We ran HSE06 on the N–vacancy complex (N_O–Vac_O) in monoclinic HfO2 (P21/c, no. 14) (global-minimum configuration found for each charge state) (remark: not checked against measurements) and found that its relaxation volume for q = +1, EF at the VBM is 0.6 Å^3, its relaxation volume at charge +1, Fermi level at the bottom of the conduction band is 0.6 Å^3, its slope of defect formation energy vs. (001) biaxial tensile strain, charge state +1, Fermi level at VBM is 19 meV/% and its rate of change of formation energy with axial tensile strain, stress applied along [100] only, charge +1, electron chemical potential at the valence band maximum is 16 meV/%.
We ran r2SCAN on a Zn atom (bonded to 4 O at 1.90 to 2.07 Å) in amorphous In-Ga-Zn-O (In:Ga:Zn = 1:1:2) (sample 6, generated by quenching, no defect introduced) (remark: such values missed their lab check; a learned potential made the glass) and found that its nuclear quadrupole coupling constant C_Q of ⁶⁷Zn is 19.5 MHz and its quadrupolar asymmetry parameter ηQ is 0.24.